DFT results

At the r2SCAN+rVV10 level, silver cluster (n = 4) on a bare AlN(101̄0) substrate (minimum-energy configuration found, non-reacted with the surface) (remark: this method missed its lab check) shows a binding energy per atom against isolated adatoms (positive if bound) of 0.69 eV, an energy to detach one atom as an isolated adatom of 1.00 eV, an energy per atom relative to the bulk metal of 0.80 eV, a binding energy per atom against free atoms (positive if bound) of 2.37 eV and an energy to split into adsorbed clusters of 2 and 2 atoms of 0.40 eV.